Crystal; Case; Method; Remark; BE(Cu 2p3/2) relative to the Fermi edge with single-line experimental calibration [eV]; Cu 2p3/2 core-level shift with respect to the substrate line [eV]; Initial-state component of the Cu 2p3/2 binding energy shift with respect to the substrate line [eV]; Cu 2p3/2 final-state shift vs. the substrate line [eV]
Cu(111) (clean surface); "surface Cu atom (bonded to 9 Cu, and to C of the adsorbate; 0.1 Å above the adsorbate-free surface's top heavy atom) beside intact adsorbed (1,3-cyclohexadiene)(methylcyclopentadienyl)iridium, adsorbed at an areal density of 0.67/nm²"; r2SCAN ΔSCF on r2SCAN+rVV10 geometries; "its lab check passed, but had no case like this; partly dissociated, with a bond stretched by over 18%"; 932.69; -0.12; -0.23; 0.11